Simulation summary

At the r2SCAN+rVV10 level, an ultrathin sheet of RhPoBr in C2/m (2 ML) shows a computed min. direct gap of 1.097 eV.

At the DFT-HSE06 level, the Cu₅Ni (101̄0) surface in P3̄m1 (thickness t = 6.5 Å) shows a net spin moment of 0.1 μB per atom.

According to PBEsol+DMFT, the IrFe₄ (110) surface in I4/m (thickness t = 9.1 Å) has a computed band gap of 0.0 eV.

According to DFT-HSE06, Au substituting for Pt in Nb2PtSi2 in C2/m (1 in 6) has an electronic density of states near the Fermi level (within about 0.4 eV) of 0.313 states/eV per atom.

At the WC level, a substitutional Al impurity at the Hg site (AlHg) in HgAs₂ in P3̄m1 (Al doping level: 16.7%) shows a computed energy of the lowest unoccupied state relative to the highest occupied state of 0.000 eV.

At the DFT-PBEsol level, PtCs₂I₂Br₂ in Pmm2 shows a volume per atom of 44 Å3/atom.

At the r2SCAN+rVV10 level, Bi substituting for Ru in B2 VRu in Pm-3m (1 in 16) shows a substitution energy of 3.3 eV.

According to DFT-r2SCAN, a substitutional P impurity at the S site (PS) (4-fold site) in NaAsS₂ in Cc (substituted fraction x = 1/16) has a substitution energy of 1.8 eV.

According to AM05, Mn substituting for Mo in ZrMoZn4 in F-43m (1 in 4) has an electronic density of states near the Fermi level (within about 0.4 eV) of 0.595 states/eV per atom, a spin polarization P close to the Fermi level of -14.26 % and a largest local magnetic moment (spin contribution) of 3.229 μ_B.

According to DFT-r2SCAN, Al₁₀Ni₃CoTi₂ in Amm2 has a volume per atom of 14 Å3/atom.

According to DFT (LDA), Tl substituting for Sn (2-fold site) in Sn2InSbSe5 in P21 (1 in 8) (remark: doubtful: it includes the strain energy of another functional's geometry) has a substitution energy of 0.3 eV.

At the r2SCAN+D3(BJ) level, Ca2Bi2TeSe3Br2 in Cm (remark: doubtful: it includes the strain energy of another functional's geometry) shows a mixing enthalpy with respect to C2/m CaBiSe₂Br and C2/m CaBiTe₂Br of 0.211 meV/atom.

According to BEEF-vdW, a thin film exposing the (110) face of LaMg₈ (film thickness ~14 Å, {100}-oriented with respect to the parent cubic axes) has an electronic density of states near the Fermi level (within about 0.2 eV) of 0.631 states/eV per atom.

According to DFT-r2SCAN, GaCo₃Mg₂ in P6₃/mmc has an electronic density of states near the Fermi level (within about 0.4 eV) of 0.468 states/eV per atom, a spin polarization P close to the Fermi level of -27.28 % and a largest local magnetic moment (spin contribution) of 1.538 μ_B.

According to DFT-PBEsol, a neutral Ag vacancy (VAg) in AgRb₅O₂Te in P4/mmm (36-atom supercell) has a net μ_spin per cell of 1 μ_B and a largest local magnetic moment (spin contribution) of 0.362 μ_B.

At the r2SCAN+D3(BJ)-ATM level, a neutral Al vacancy (VAl) (site 2 of 2) in AlGa₂P₃ in Pm (supercell size: 24 atoms, reference: pure elements) (remark: doubtful: it includes the strain energy of another functional's geometry) shows a ΔE_f of 5.3 eV.